Calculated properties

crystal & space group & case & functional & remark & result \\
\hline
bixbyite yttrium oxide & - & pair made of a H interstitial defect and a H interstitial defect, charge 0, C1 symmetry, local vibrational mode: the 4th highest of 6 & r²SCAN & the structure may be metastable in r2SCAN & fractional contribution to the mode kinetic energy from the defect's hydrogen closest to yttrium 0.93; angle between ⟨111⟩ and the displacement of the defect H atom closest to Y 7 deg \\
hexagonal lanthanum oxide & P-3m1 & pair made of N on the O site and N on the O site, charge +4, at a 4-fold site of O, Ci but nearly C2h symmetry, local vibrational mode: the only one, mainly a stretch of N-N & r²SCAN & - & kinetic energy distribution (KED) fraction for one of the two N atoms in the defect 0.50; proportion of the vibrational mode's kinetic energy carried by the other atom of the defect's N pair 0.50; inclination to the c axis of the motion of the other atom of the defect's nitrogen pair 52 deg \\
gallium arsenide & - & pair made of As on the Ga site and B on the Ga site, charge +2, Cs symmetry, local vibrational mode: the 2nd highest of 3 & r²SCAN & - & proportion of the vibrational mode's kinetic energy localised on the boron of the defect 0.93; tilt of the defect B atom's oscillation direction away from ⟨100⟩ 10 deg \\
4H-silicon carbide & - & pair made of B on the C site and a F interstitial defect, 4H polytype, charge +2, Cs symmetry, local vibrational mode: the highest of 2, mainly a stretch of F-B & r²SCAN & - & proportion of the vibrational mode's kinetic energy localised on the boron of the defect 0.65; proportion of the vibrational mode's kinetic energy localised on the fluorine of the defect 0.25; fractional contribution to the mode kinetic energy from a Si neighbour 1.90 Å away from the B of the defect 0.02; angle between the c axis and the displacement of the defect B atom 58 deg \\
gallium phosphide & - & pair made of N on the P site and Si on the Ga site, charge -1, Cs symmetry, local vibrational mode: the 5th highest of 8, mostly of atoms other than the defect's Si and N, in a phonon gap & r²SCAN & - & greater of the fractional contributions to the mode kinetic energy from the 2 P neighbours 2.43 Å away from the Si of the defect 0.19; lesser of the fractional contributions to the mode kinetic energy from the 2 P neighbours 2.43 Å away from the Si of the defect 0.15; proportion of the vibrational mode's kinetic energy localised on the silicon of the defect 0.07; fractional contribution to the mode kinetic energy from a Ga neighbour 2.48 Å away from the Si of the defect 0.02 \\
alpha-quartz germanium dioxide & - & pair made of P on the Ge site and Y on the Ge site, charge 0, C1 symmetry, local vibrational mode: the 9th highest of 9, in a phonon gap & r²SCAN & - & proportion of the vibrational mode's kinetic energy localised on the phosphorus of the defect 0.19; fraction of the mode's kinetic energy on one O atom 1.54 Å from the defect P atom 0.15; proportion of the vibrational mode's kinetic energy carried by an O neighbour 1.56 Å away from the P of the defect (greater share of 2 such neighbours) 0.12; kinetic energy distribution (KED) fraction for the more weakly contributing of 2 O atoms located 1.56 Å from the defect P 0.11; fraction of the mode's kinetic energy on one O atom 1.49 Å from the defect P atom 0.11; mode kinetic energy fraction on the larger contributor of 2 nearby Ge atoms 0.08 \\
indium phosphide & - & pair made of N on the P site and P on the In site, charge 0, C3v symmetry, local vibrational mode: the 7th highest of 7 found about its light atoms, shared by the defect's P and N, in a phonon gap & r²SCAN & further local modes may be missing & proportion of the vibrational mode's kinetic energy localised on the phosphorus of the defect 0.53; proportion of the vibrational mode's kinetic energy localised on the nitrogen of the defect 0.12; max. E_kin(atom)/E_kin(mode) among the 3 P atoms at 2.28 Å from the defect P 0.06; mode kinetic energy fraction on the 2nd largest contributor of the 3 P neighbors 2.28 Å from the defect's P 0.05; fraction of the mode's kinetic energy on one P atom 2.28 Å from the defect P (3rd largest among 3 such atoms) 0.05; tilt of the defect P atom's oscillation direction away from ⟨111⟩ 3 deg \\
wurtzite GaN & P63mc & Si on Ga's site next to interstitial F, charge 0, Cs symmetry, local vibrational mode: the 7th highest of 10 found about its light atoms, shared by the defect's F and Si, in a phonon gap & r²SCAN & further local modes may be missing & proportion of the vibrational mode's kinetic energy localised on the fluorine of the defect 0.30; proportion of the vibrational mode's kinetic energy localised on the silicon of the defect 0.24; fraction of the mode's kinetic energy on one N atom 1.84 Å from the defect Si atom 0.12; fraction of the mode's kinetic energy on one N atom 1.85 Å from the defect Si atom 0.06; proportion of the vibrational mode's kinetic energy carried by an N neighbour 1.83 Å away from the Si of the defect (greater share of 2 such neighbours) 0.04; kinetic energy distribution (KED) fraction for the more weakly contributing of 2 N atoms located 1.83 Å from the defect Si 0.04 \\
germanium & - & pair made of a C substitutional and a N substitutional, at the measured lattice, charge -1, C3v symmetry, local vibrational mode: the 3rd highest of 3, shared by the defect's N and C & r²SCAN & the cell may be too small & proportion of the vibrational mode's kinetic energy localised on the carbon of the defect 0.40; maximum kinetic energy distribution (KED) fraction among the 3 germanium atoms 1.95 Å from the defect's carbon 0.12; fraction of the mode's kinetic energy on a Ge atom 1.95 Å from the defect's C atom (2nd largest fraction among 3 such atoms) 0.12; 3rd largest fractional contribution to the mode kinetic energy among the 3 Ge neighbors 1.95 Å away from the C of the defect 0.12; proportion of the vibrational mode's kinetic energy localised on the nitrogen of the defect 0.10; maximum kinetic energy distribution (KED) fraction among the 3 germanium atoms 1.95 Å from the defect's nitrogen 0.02 \\
2H-tungsten disulfide & - & pair made of N on the S site and a S vacancy, 2H polytype, at the measured lattice, charge -1, C1 symmetry, local vibrational mode: the highest of 4, mainly a stretch of W-N & r²SCAN & - & proportion of the vibrational mode's kinetic energy localised on the nitrogen of the defect 0.93; fractional contribution to the mode kinetic energy from a W neighbour 2.02 Å away from the N of the defect 0.03; angle between the c axis and the displacement of the defect N atom 44 deg \\
zinc oxide & - & pair made of N on the O site and a Zn vacancy, charge -2, Cs symmetry, local vibrational mode: the 3rd highest of 3, in a phonon gap & r²SCAN & - & proportion of the vibrational mode's kinetic energy localised on the nitrogen of the defect 0.35; greater of the fractional contributions to the mode kinetic energy from the 2 Zn neighbours 1.90 Å away from the N of the defect 0.09; lesser of the fractional contributions to the mode kinetic energy from the 2 Zn neighbours 1.90 Å away from the N of the defect 0.09; fractional contribution to the mode kinetic energy from a Zn neighbour 1.91 Å away from the N of the defect 0.08; kinetic energy distribution (KED) fraction for one oxygen atom in the vicinity of the defect 0.07; angle between the c axis and the displacement of the defect N atom 67 deg \\